Computed values

bare TiN(100), surface Ti atom (bonded to H and 5 N; 0.1 Å above the adsorbate-free surface's top heavy atom) beside reacted HI (split into I (on Ti) and H (on Ti)), coverage 0.86 per nm² by r²SCAN+rVV10 (remark: other products may be lower) => Ti–H bond length 1.75 Å, minimum bond distance r_min(Ti–N) 2.12 Å, length of the longest titanium–nitrogen bond 2.23 Å